Calculated properties

CaCr₂HfO₆ [R3], neutral chromium-site vacancy (site 2 of 2), 40-atom cell; WC; net spin moment of the cell: 0.000 μB; largest spin moment on one atom: 2.636 μB
1T-titanium disulphide, titanium-site ruthenium, 1 in 9; PBEsol+SOC (remark: doubtful: the moment doesn't fit the electron count, so bands are partly filled on this k-mesh); net spin moment of the cell: 0.939 μB; largest spin moment on one atom: 0.428 μB; largest orbital moment on one atom, in size: 0.052 μB
BaSi4O9 [P-6c2], Re substituting for Si (4-fold site), 1 in 8; r²SCAN+D3(BJ)-ATM; net spin moment of the cell: 1 μB; largest spin moment on one atom: 0.512 μB
alpha-molybdic anhydride [Pnma], molybdenum-site silver, 25% Ag; DFT (LDA); net spin moment of the cell: 2.978 μB; largest spin moment on one atom: 0.905 μB
MnO₅SiZn [P1̄], neutral silicon-site vacancy, 32-atom cell; WC (remark: not the ground state); net spin moment of the cell: 8 μB; largest spin moment on one atom: 2.148 μB
ordered AlAs₀.₈Sb₀.₂ [Cm], neutral antimony-site vacancy, 50-atom cell; r²SCAN+D4; net spin moment of the cell: 1 μB; largest spin moment on one atom: 0.105 μB
HfS₆SnTi [P3m1], hafnium-site vanadium, 1 in 4; DFT (r2SCAN); net spin moment of the cell: 1 μB; largest spin moment on one atom: 1.179 μB
scheelite-type zirconium(IV) silicate, silicon-site indium, 1 in 10; DFT (r2SCAN); net spin moment of the cell: 1 μB; largest spin moment on one atom: 0.085 μB
pyrite-type plumbic oxide, lead-site zinc, 25% Zn; r²SCAN+rVV10; net spin moment of the cell: 2.016 μB; largest spin moment on one atom: 0.342 μB
Cl₂MnO₂Sn₂, chlorine-site tellurium in a sheet, 1 in 10; DFT (PBEsol) (remark: not the ground state); net spin moment of the cell: 24 μB; largest spin moment on one atom: 4.122 μB
wurtzite-derived zinc silicon nitride, silicon-site iron, 12.5% Fe; HLE16; net spin moment of the cell: 4.001 μB; largest spin moment on one atom: 3.455 μB
MgSSe₇Zn₇ [Cm], zinc-site copper (site 5 of 5), 7.14% Cu; DFT (PBEsol) (remark: doubtful); net spin moment of the cell: 0.432 μB; largest spin moment on one atom: 0.128 μB
CuI [P-3m1], Te substituting for I, 1 in 18; TASK; net spin moment of the cell: 0.994 μB; largest spin moment on one atom: 0.171 μB
stannite CdCu₂GeTe₄, cadmium-site molybdenum, 1 in 5; DFT (PBEsol) (remark: doubtful: the moment doesn't fit the electron count, so bands are partly filled on this k-mesh); net spin moment of the cell: 1.5 μB; largest spin moment on one atom: 0.864 μB
Cl₆CoLiRb₂ [P3̄m1], neutral hydrogen in an interstitial position, 30-atom cell; DFT (PBEsol); net spin moment of the cell: 1 μB; largest spin moment on one atom: 0.934 μB
Br₂Cl₅Cs₈Se [P2/m], far pair; r²SCAN+D3(BJ)-ATM; net spin moment of the cell: 2 μB; largest spin moment on one atom: 0.874 μB